Calculated properties

Task: estimate the r2SCAN+DMFT at 600 K with a fixed double counting result for Rh2CoFe4Mn in P4mm (double counting: fixed, kelvin: 600).
Answer: relative DMFT spectral weight of the magnetic ions at the poorer gap edge (taken as 0 for no gap or a gap set by a wide band) 0.00 %